B2GP-PLYP-D3(BJ)//ωB97X-D3(BJ) run on dissociative ionization of gaseous CF₂I₂ into CFI₂ + F⁺ + 2 e⁻ by electron impact (remark: this method's mean absolute error is over its lab check's limit) finished: thermochemical threshold energy at 0 K = 21.98 eV